the study of a defect in DD-RSH-CAM (with r2SCAN+rVV10's lattice and size correction) gives V_As in ZnIn2SnAs4 (I-42m, no. 121) a defect acceptor level above the VBM (DD-RSH-CAM) of 0.52 eV, a depth of the deepest anion vacancy level from the nearest band edge (DD-RSH-CAM) of 0.26 eV and a DD-RSH-CAM donor ionization energy of 0.26 eV.

r²SCAN predicts that YZr3N4(201) surface (Cmmm, no. 65) (slab: large) has a meta-GGA (r2SCAN) adsorption energy for *O of -1.37 eV.